Task: estimate the MACE-MPA-0 (machine-learned potential) result for neutral Nb_Pd (site 2 of 5) in NbPd14Au (P4/mmm) (32 atoms per supercell, pure elements as reference).
Answer: ΔEf -1.55 eV

Q: What does r2SCAN give for Ba7ZrCa4Au4 (Fmm2) (dopants close together)?
A: The closest separation of the Zr atom pair is 3.485 Å.

Task: estimate the PBEsol result for Al substituting for Zn in ZnMn2Te4 (I41/amd) (1 in 4).
Answer: substitutional energy 0.11 eV

Task: estimate the HSE06 result for Mg substituting for Au in KAuSe2 (P4/mbm) (25% Mg).
Answer: theoretical largest energy gap near the Fermi level 1.240 eV and theoretical energy separation between the highest filled and lowest empty states 0.000 eV

Task: estimate the PET-OMAD-S (machine-learned potential) result for Nb3IrPt2 (P4/mmm).
Answer: lowest Γ-point phonon frequency excluding acoustic modes (imaginary reported as negative) 71.21 1/cm

Q: What does PBEsol give for La4Zn2O (001) (I4/mmm) (7.3-Å-thick slab)?
A: The vacuum work function is 2.40 eV.

Q: What does PBEsol give for LaCO (010) (C2/m) (7.9-Å-thick slab)?
A: The ionization potential is 4.54 eV.

Task: estimate the WC result for cubic magnesium germanide.
Answer: volume 21.6 Å³ per atom

Q: What does r2SCAN give for RhCo3 (0001) (P63/mmc) (8.1-Å-thick slab)?
A: The electronic density of states near the Fermi level (within about 0.2 eV) is 0.576 states/eV per atom, the spin polarization around the Fermi energy is -61.93 % and the maximum spin magnetic moment on a single atom is 2.086 μB.

Task: estimate the MACE-MPA-0 (machine-learned potential) result for La3Cu2 (I4/mmm).
Answer: elastic stiffness coefficient c44 19.43 GPa, Poisson's ratio (Voigt–Reuss–Hill average) 0.306, vL (polycrystal) 3.067 km s⁻¹, polycrystalline transverse sound velocity 1.621 km s⁻¹ and Debye temperature from elastic wave velocities 180.2 K

Task: estimate the PET-OMat-S (machine-learned potential) result for Ti2In5 (P4/mbm).
Answer: volume 22.1 Å³ per atom

Task: estimate the r2SCAN+SOC result for the (0001) surface of Rh2In3 (P-3m1) (10.9 Å film).
Answer: electronic density of states near the Fermi level (within about 0.2 eV) 0.517 states/eV per atom